Ta₂TiZr₅N₂ in I4/mmm
functional: r²SCAN
remark: doubtful: the cell and its end members may not have kept one structure
alloy formation enthalpy from the Pm-3m parent compounds Ti₃TaN and Zr₃TaN: 15.98 meV atom⁻¹